Calculated properties

According to ωB97M-V/C-PCM//B3LYP-D4 with no outer waters and a literature proton hydration energy, aqueous [MoO2Cl2(OH)(H2O)]⁻ + e⁻ = [MoOCl2(OH)3]²⁻ (remark: the same calculation in ωB97M-V/SMD missed its lab check) has a standard reduction potential vs. SHE of -0.21 V.
At the ωB97M-V/SMD//B3LYP-D4 with no outer waters and a literature proton hydration energy level, the 0/−1 couple of [WF5(H2O)] in water (remark: this method missed its lab check; the method's mean absolute error on like measurements is 0.49 V) shows a standard reduction potential vs. SHE of 0.05 V.
According to ωB97M-V/SMD//B3LYP-D4 with 12 explicit outer waters, the aqueous half-reaction [VO2F(OH)]⁻ + H2O + H⁺ + e⁻ ⇌ [VOF(OH)2(H2O)]⁻ (remark: the method's mean absolute error on like measurements is 0.19 V) has a standard reduction potential vs. SHE of 0.81 V.
According to ωB97M-V/C-PCM//B3LYP-D4 with no outer waters and a literature proton hydration energy, the aqueous half-reaction [Ru(NH3)6(H2O)]⁴⁺ + e⁻ ⇌ [Ru(NH3)6]³⁺ + H2O (remark: the same calculation in ωB97M-V/SMD missed its lab check) has a standard reduction potential vs. SHE of 3.23 V.
At the PBE0-D3(BJ)/SMD//B3LYP-D4 with no outer waters level, the aqueous [WO2F3(OH)]²⁻/[WOF3(OH)2]²⁻ couple with H⁺ uptake (remark: the same calculation in ωB97M-V/SMD missed its lab check; the method's mean absolute error on like measurements is 0.38 V) shows a standard reduction potential vs. SHE of -0.59 V.
At the r2SCAN-D4/SMD//B3LYP-D4 with 12 explicit outer waters level, the aqueous half-reaction [WO3F(OH)]²⁻ + H2O + H⁺ + e⁻ ⇌ [WOF(OH)4]²⁻ (remark: the method's mean absolute error on like measurements is 0.30 V) shows a standard reduction potential vs. SHE of -0.83 V.
At the ωB97M-V/SMD//B3LYP-D4 with 12 explicit outer waters level, the aqueous half-reaction [TiF4(H2O)2] + e⁻ ⇌ [TiF4(H2O)2]⁻ (remark: the method's mean absolute error on like measurements is 0.19 V) shows a standard reduction potential vs. SHE of 0.04 V.
At the PBE0-D3(BJ)/SMD//B3LYP-D4 with no outer waters level, the aqueous half-reaction [TiOF2(OH)2]²⁻ + H2O + H⁺ + e⁻ ⇌ [TiF2(OH)3(H2O)]²⁻ (remark: the same calculation in ωB97M-V/SMD missed its lab check; the method's mean absolute error on like measurements is 0.38 V) shows a standard reduction potential vs. SHE of -1.01 V.